First-principles data

## polar orthorhombic (Pca21) ZrO$_2$ with Y on 12.5% of the cation sites and compensating vacancies on 3.12% of the O sites, (001)-oriented film, ε = 0% (biaxial), one Zr$_{28}$Y$_4$O$_{62}$ special quasirandom structure, monodomain, x1 along the long cell axis, x3 along P referenced to fluorite
r²SCAN results
remark: not checked against measurements; a more distorted form of the stress-free polar phase is lower
effective d$_{33}$ of a film clamped by its substrate, along the film normal: -2.25 pm/V

## nitrogen-doped polar orthorhombic HfO$_2$ (space group Pca2_1), N on 3.12% of anion sites, compensating V_O on 1.56% of O sites, (001) film, ε$_{biaxial}$ = 0%, Hf$_{32}$O$_{61}$N$_2$ per cell, monodomain, long axis ∥ x_1, P (vs. fluorite) along +x_3
LDA results
remark: not checked against measurements
effective d$_{33}$ of a film clamped by its substrate, along the film normal: -2.83 pm/V

## wz-ZnO with a cation-site Ca concentration of 50%, zero stress, one Zn$_{24}$Ca$_{24}$O$_{48}$ special quasirandom structure (SQS), single-domain
r²SCAN results
remark: the same calculation in r2SCAN+rVV10 missed its lab check
substrate-clamped piezoelectric response d33,f along c: 25.66 pm/V